Simulation summary

Q: What does scalar-relativistic MP2 give for a free pair of neutral zinc and lead atoms (lowest electronic state found, relative to the separated-atom limit) (remark: not checked against measurements; lacks spin-orbit coupling, which matters here)?
A: The V(r = 1.8 Å) is 5.507 eV, the V(r = 2 Å) is 1.900 eV, the V(r = 2.2 Å) is 0.359 eV and the V(r = 2.4 Å) is -0.251 eV.

Task: estimate the LAK on r2SCAN geometries result for an O atom (neighbours Ga at 1.91 Å (which has 5 O), In at 2.16 Å (4 O), In at 2.20 Å (5 O); 4.4 Å from the defect) at an O vacancy holding one H (charge 0; as H on metal; the missing O was bonded to 1 In, 1 Ga and 1 Zn; nearest metals Ga at 1.8 Å, Zn at 2.1 Å, In at 2.5 Å, Zn at 2.7 Å and Zn at 3.2 Å) in InGaZnO4 with an amorphous structure (remark: a learned potential made the glass; it may ionize in a larger cell; this form is never the stable one in HSE06).
Answer: s-channel spin population in the atom's projector augmented-wave sphere 0.006 electrons and p-projected spin density integrated over the atomic PAW sphere 0.067 electrons

Task: estimate the RPBE//rev-vdW-DF2 result for adsorbed Al(C2H5) on Al3Sc(111) (mixed Al/Sc termination, Al precoverage 13.8 nm⁻²) (1.16 nm² surface supercell) (remark: the same calculation in rev-vdW-DF2 missed its lab check on clean surfaces).
Answer: formation energy referenced to solid Al and gas-phase CH4 and H2 1.52 eV and change in adsorption energy relative to the clean surface (positive = weaker binding) 0.30 eV

Q: What does r2SCAN give for B in an interstitial site of the (112) symmetric tilt grain boundary about [1-10] in C11b WSi2 (A = 0.82 nm² per solute) (remark: not checked against measurements)?
A: The solute-induced change in the work of separation per solute atom in the Rice-Wang model, solute staying where cleavage leaves it (negative = embrittling) is -0.10 eV, the W_sep(segregated) − W_sep(clean), as-cleaved solute position is -0.02 J m-2 and the energy to move an interstitial solute from bulk WSi2 to the free surface, solute as found on cleavage (negative if bound) is -2.36 eV.

Task: estimate the B2GP-PLYP-D3(BJ)//ωB97X-D3(BJ) result for gaseous CBr (name: bromomethylidyne radical).
Answer: adiabatic IE 8.72 eV

Task: estimate the r2SCAN+rVV10//rev-vdW-DF2 result for Zn adatom on W(110) (remark: the same calculation in rev-vdW-DF2 missed its lab check).
Answer: E_ads (negative if bound) -1.99 eV and ΔEf (reference: Zn(s)) -0.32 eV

Task: estimate the r2SCAN+rVV10 result for HfCl4 adsorbed on fluorinated α-Al2O3(1-102), with 8.2 terminal F and 8.2 bridging F per nm² (coverage 0.82 per nm², intact) (remark: partly dissociated, with a bond stretched by over 18%; the surface is metastable, as it has a lower form; at best metastable, as a reacted form is lower in r2SCAN+rVV10; a bond of the surface opens).
Answer: net atoms-in-molecules (Bader) charge on the adsorbate 0.06 e and adsorption-induced vacuum level shift -1.02 eV

Task: estimate the transition-state theory on optB88-vdW//r2SCAN+rVV10 result for the reaction Mo(CO)6 → MoC6O6(NH2)* (in which the surface's Si-N bond parts, with what it took from the surface in brackets) at a full inhibitor layer of butylamine (bound by BuNH2 → C4H11N*; 1.7 per nm²), less one molecule per cell, on amorphous Si3N4 with surface densities of 4.3 NH2 and 4.3 NH per nm² (1.16 nm² surface unit cell, gas-phase pressure of 10 Pa) (remark: not checked against measurements; its edge-sharing tetrahedra may be unusually reactive; one patch of a glass that a learned potential made; the slab has a lower form; with estimated vibrations).
Answer: log k (base 10, k in s⁻¹) for the surface reaction from the adsorbed state at 250 °C -0.9

Task: estimate the scalar-relativistic r2SCAN result for an isolated pair of neutral Mg and Si atoms (lowest electronic state found, relative to the separate atoms) (remark: not checked against measurements).
Answer: V(r = 2.4 Å) -1.277 eV

Q: What does r2SCAN+rVV10 give for SiH(NMe2)3 adsorbed on hydroxylated monoclinic HfO2(-111), with 2.3 terminal OH and 2.3 bridging OH per nm² (undissociated, 0.76 molecules/nm²) (remark: not checked against measurements)?
A: The adsorption energy E_ads (negative = exothermic) is -1.37 eV.

Task: estimate the HSE06 result for a niobium-on-gallium substitution (NbGa) in monoclinic Ga2O3 (Wyckoff position 4i, 6-fold coordinated by O, average bond length 2.00 Å) (remark: a lower state may be missing; less sure for a partly filled d or f shell; the host's gap may be too narrow).
Answer: double donor level (2+/+) above Ev 3.03 eV and double donor level (2+/+) below Ec 1.20 eV

Task: estimate the binary-encounter-Bethe (BEB) theory on Hartree-Fock orbitals with an ωB97M-V threshold result for gaseous SiCl2(PH3) (name: dichloro(phosphine)silicon) (remark: not checked against measurements).
Answer: electron-impact total ionization cross section (TICS) at 10 eV 0.381 Å², electron-impact total ionization cross section (TICS) at 12 eV 0.990 Å², electron-impact total ionization cross section (TICS) at 15 eV 2.83 Å², electron-impact total ionization cross section (TICS) at 20 eV 6.34 Å², electron-impact total ionization cross section (TICS) at 30 eV 10.9 Å² and electron-impact total ionization cross section (TICS) at 50 eV 14.1 Å²

Q: What does PBE0-D3(BJ)//ωB97X-D3(BJ) give for dissociative attachment of a free electron to an isolated AlF molecule to form Al⁻ and F (remark: not checked against measurements)?
A: The Eth (thermochemical, 0 K) is 6.20 eV.

Q: What does PBEsol ΔSCF on r2SCAN geometries give for an O atom (bonded to 1 W at 1.98 Å and 3 Hf at 2.16 to 2.55 Å; 2.2 Å into the amorphous HfO2 from the electrode's outer plane) in a stack of amorphous HfO2 sandwiched between two W(110) electrodes (remark: atoms' shifts narrowly missed their lab check; one small model of the interface; the stack has a lower, rebuilt form; the oxide's binding energies are probably too high)?
A: The Fermi-level-referenced O 1s binding energy (calibrated with one measured line) is 530.84 eV.

Q: What does r2SCAN give for one nitrogen atom introduced into the amorphous Ta36Si14N50 structure (mean of the model structures) (remark: not checked against measurements; the glass itself settled at a site, which makes this unsure; a cell of the glass isn't fully settled; a learned potential made the glass)?
A: The zero-point correction to the solution energy at the most stable site (from N2 gas) is 0.04 eV.

Task: estimate the harmonic transition-state theory on r2SCAN+rVV10//rev-vdW-DF2 result for the elementary step CCHC* + * → CHC* + C* on Rh(211) (remark: the same calculation in rev-vdW-DF2 missed its lab check on barriers; the slab's lower magnetic state isn't used).
Answer: log10 kf(200 °C) in s⁻¹ 3.0, log10 kf(300 °C) in s⁻¹ 4.8, log10 kf(400 °C) in s⁻¹ 6.0 and log₁₀(k_−1/s⁻¹), reverse step, per site with θ = 1 for each reacting adsorbate, T = 300 °C -5.0

Task: estimate the a mean-field microkinetic model on optB88-vdW//rev-vdW-DF2 (worse than guessing on published processes) result for thermal ALD of MoSi2 on Si-terminated tetragonal MoSi2(112) from MoH2Cp2, then Si2Cl6, then H2 (doses: 10 Pa for 2 s then 100 Pa for 10 s then 100 Pa for 10 s, with 5 s purges) (remark: this model missed its lab check; growth from the precursor alone may be false; the model has no sink for the precursor's carbon, so any that stays limits growth; no growth of MoSi2, with solid SiC favoured; that may be false, as this functional puts deposition too far uphill).
Answer: net Mo GPC at 400 °C 0.00 atoms/nm² and net Si GPC at 400 °C 0.00 atoms/nm²

Q: What does r2SCAN+rVV10//rev-vdW-DF2 give for the reaction CH3C(CH2)N* → CH3C(CH)N* + H* on Mo(110) (remark: the same calculation in rev-vdW-DF2 missed its lab check)?
A: The Ea from the adsorbed reactant is 0.46 eV.

Task: estimate the r2SCAN result for monoclinic Nb-Rh compound NbRh (space group P2/m) (at the r2SCAN equilibrium geometry, lattice constants ordered b < a < c) (remark: the lattice has imaginary phonons at 295 K in one or more functionals).
Answer: ρλ product (constant mean free path, from the direction-averaged conductivity) 7.78 ×10⁻¹⁶ Ω m²

Q: What does transition-state theory on r2SCAN-D4//PBE0-D3(BJ) give for the gas-phase reaction Cu(NEt2) → Cu(NHEt) + C2H4 (remark: not checked against measurements; the program warned about an electronic state)?
A: The decadic logarithm of k∞ in s⁻¹ at a temperature of 200 °C is -9.1, the decadic logarithm of k∞ in s⁻¹ at a temperature of 300 °C is -5.1 and the decadic logarithm of k∞ in s⁻¹ at a temperature of 400 °C is -2.3.

Task: estimate the rev-vdW-DF2//r2SCAN+rVV10 result for the reaction Hf(NMe2)4 → C8H23HfN4* + H* (by C-H scission; Hf(NMe2)4 = tetrakis(dimethylamido)hafnium) at a full inhibitor layer of bis(dimethylamino)dimethylsilane (bound by SiMe2(NMe2)2 → SiC6H17N2* + ½ H2; 0.7 per nm²) on bare Co(0001) (1.47 nm² cell) (remark: not checked against measurements).
Answer: transition-state energy relative to the separated reactants -0.22 eV, activation energy from the adsorbed state 1.40 eV and reaction energy from the separated reactants to the adsorbed products -1.60 eV

Task: estimate the HSE06 result for free-standing 2H-MoS2 monolayer with Na at the Mo site (remark: such sites, shapes and spins missed their lab check).
Answer: nearest-neighbour Na–S distance in charge state -1 2.60 Å, Bader charge on Na (q = -1) 0.81 e, net magnetic moment from spin at q = -2 1 μ_B, nearest-neighbour Na–S distance in charge state -2 2.58 Å and Bader charge on Na (q = -2) 0.81 e

Task: estimate the optB88-vdW//rev-vdW-DF2 result for surface decomposition of AlHI2* to AlHI* + I* on the Al termination of Al3Ta(110) (remark: the same calculation in rev-vdW-DF2 missed its lab check).
Answer: Ea from the adsorbed reactant 0.52 eV and apparent activation energy relative to the gas-phase reactant -1.96 eV

Q: What does rev-vdW-DF2 on r2SCAN+rVV10 geometries give for single Mg atom on freestanding monolayer 1H-WSe2 with an O_Se substitutional defect in the upper face (remark: not checked against measurements)?
A: The Eb(top→bottom) through the sheet, referenced to the landing site is 4.67 eV and the bottom-to-top penetration barrier (Eb) from the as-landed adsorbed state is 4.12 eV.

Task: estimate the HSE06 ΔSCF on r2SCAN geometries result for the metal atom (of those within 4 Å) whose 1s level changes most at an O vacancy (charge +2) in amorphous indium zinc oxide with an atomic In:Zn ratio of 1:5 (remark: not checked against measurements; a learned potential made the glass; some sites include a lasting rearrangement of the glass).
Answer: Zn 2p binding energy shift scatter (1σ, 7 sites where the selected atom is Zn) 0.43 eV

Q: What does LAK on r2SCAN geometries give for an O atom (neighbours Ga at 1.81 Å (which has 3 O), Zn at 1.94 Å (4 O), Zn at 2.02 Å (4 O); 2.66 Å from the defect) at an O vacancy (charge +1; the missing O was bonded to 2 Ga and 1 Zn; nearest metals Ga at 1.4 Å, Ga at 1.7 Å, Zn at 2.6 Å, Zn at 3.1 Å and Zn at 3.2 Å) in amorphous gallium zinc oxide with an atomic Ga:Zn ratio of 1:5 (remark: not checked against measurements; a learned potential made the glass; the structure isn't a minimum in HSE06; this form is never the stable one in HSE06)?
A: The isotropic hyperfine interaction constant of the ¹⁷O nucleus is -43.2 MHz, the principal value of A(¹⁷O) with the smallest magnitude is -24.7 MHz, the intermediate-magnitude principal value of the ¹⁷O hyperfine tensor is -25.3 MHz and the largest-magnitude principal value of the ¹⁷O hyperfine tensor is -79.6 MHz.

Q: What does LDA give for the tetragonal polymorph of HfO2 (P42/nmc) with titanium replacing 6.25% of the host cations (in-plane cell vectors of the polar phase's (111) plane scaled by -1% biaxial strain, own orientation of lowest energy, one special quasi-random Hf30Ti2O64 cell) (remark: the same calculation in r2SCAN+rVV10 missed its lab check; the tetragonal cell is distorted, and is tetragonal only on average)?
A: The energy relative to the polar o-phase (Pca2_1) film is 46.7 meV per formula unit.

Q: What does RPBE//rev-vdW-DF2 give for CH3C(CH)O adspecies on the Si termination of NiSi2(111) (remark: the same calculation in rev-vdW-DF2 missed its lab check)?
A: The formation energy referenced to gas-phase CH4, H2O and H2 is 3.32 eV.

Task: estimate the PBE0-D3(BJ) result for the gas-phase reaction AsMe2(NEt2) → AsMe2 + NEt2 (remark: not checked against measurements).
Answer: ΔH_diss(298 K) of the bond 220.7 kJ mol⁻¹ and ΔS(298 K, 1 bar) for the reaction 192 J/(mol K)

Task: estimate the PBEsol + non-self-consistent spin-orbit coupling on rescaled r2SCAN geometries result for a free-standing (001) slab, 0.99 nm thick, of orthorhombic ruthenium silicide Ru2Si (space group Pnma) (16-atomic-layer slab, Si-terminated on both sides, unrelaxed spacing of 0.24 Å to the subsurface Ru layer).
Answer: N(EF) 0.797 states/(eV atom)

Task: estimate the rev-vdW-DF2//r2SCAN+rVV10 result for the reaction O-H* + Ta(NMe2)5 → O-Ta(NMe2)4* + HNMe2 (Ta(NMe2)5 = pentakis(dimethylamido)tantalum) on TiN(111), with a full layer of O in the places of the next N, and H on one O in three (0.93 nm² cell) (remark: not checked against measurements; crowded by its periodic images).
Answer: ΔEr for non-interacting reactants going to non-interacting products -0.75 eV

Task: estimate the PBEsol with a finer k-mesh on r2SCAN+rVV10 geometries result for a ferroelectric o-phase (Pca21) ZrO2 (111) layer between two grounded Ti (0001) contacts (6 cation planes thick, hcp Ti strained to fit the film, single domain, polarization counted from cubic fluorite) (remark: the same calculation in HSE06 missed its lab check; the electrode is strained by up to 7.4%; an electrode reconstructed; an interface reacted).
Answer: electron SBH at the interface on the tail side of the polarization vector 0.75 eV, conduction-band offset from the electrode Fermi level (P toward the interface) 0.83 eV, hole SBH at the interface on the tail side of the polarization vector 3.06 eV and hole Schottky barrier height with polarization pointing toward the interface 2.97 eV